Calculated properties

* zinc-blende GaSb [F-43m], (110) surface, 17.1 Å film: r²SCAN E_vac − E_CBM 3.98 eV; vs experimental value: electron affinity 4.06 eV (single crystal, (110) face, photoelectric threshold minus gap)
* SnPb₂S₃ [Immm], (001) slab, t_film = 12.4 Å: PBEsol E_vac − E_CBM 3.41 eV
* NiO₈ICl [R3], freestanding sheet, N = 2 layers: rVV10 (remark: doubtful) E_vac − E_CBM 7.47 eV
* SiGeO₄ [Cmmm], (100) slab, t_film = 6.1 Å: PBE E_vac − E_CBM 5.12 eV
* BiSbSe₂Te, neutral selenium vacancy (V_Se) (next to 2 Bi and 1 Sb) in a sheet, simulation box of 20 atoms: LDA E_vac − E_CBM 4.74 eV
* InGaSb₂ [P3m1], (11-20) slab, t_film = 6.8 Å: r2SCAN+D4 E_vac − E_CBM 4.37 eV
* Sc2InN3 [P-3m1], (10-10) surface, 8.4 Å film: r²SCAN E_vac − E_CBM 3.32 eV
* Mo2WS3Te3, sheet: PBE (remark: doubtful) E_vac − E_CBM 4.76 eV
* Bi₂Sb₂Se₃Te₃ [C2/m], (010) slab, t_film = 6.3 Å: LDA E_vac − E_CBM 4.66 eV
* BiSbSeTe2, sheet: PBEsol+D3(BJ) (remark: doubtful) E_vac − E_CBM 4.57 eV
* lacunar spinel Mo₄GaS₈ [F-43m], (001) slab, t_film = 4.8 Å: r2SCAN+D3(BJ)-ATM (remark: doubtful) E_vac − E_CBM 4.77 eV
* anhydrite (CaSO4) [Cmcm], (100) surface, 3.5 Å film: HSE06@PBE E_vac − E_CBM 1.61 eV